Within r2SCAN on HSE06 geometries, a complex of Al-site Ca and Al-site Ca (Ca_Al–Ca_Al) in 2H-AlN (charge -1, spin 1/2, about Cs symmetry, nucleus: N with 4 Al at 1.88 to 1.91 Å, 2.89 Å from the atom with the most spin, mean of 2 alike) is found to have a ¹⁴N nuclear quadrupole coupling constant of -0.32 MHz and a net spin within the atom's Voronoi cell of 0.018 electrons. Within r2SCAN on HSE06 geometries, the Ir interstitial (Ir_i) in β-Si3N4 (charge +1, spin 1, about S6 symmetry, nucleus: N with 3 Si at 1.73 to 1.74 Å, 3.29 Å from the atom with the most spin, mean of 6 alike) is found to have a ¹⁴N nuclear quadrupole coupling constant of -2.36 MHz and a net spin within the atom's Voronoi cell of -0.003 electrons. Within r2SCAN on HSE06 geometries, a complex of B-site Mg and a B antisite on the N site (Mg_B–B_N) in hexagonal BN (at the measured lattice, charge +2, spin 1/2, about Cs symmetry, nucleus: N with 4 B at 1.53 to 1.62 Å, 1.62 Å from the atom with the most spin) is found to have a ¹⁴N nuclear quadrupole coupling constant of 1.01 MHz and a net spin within the atom's Voronoi cell of 0.028 electrons.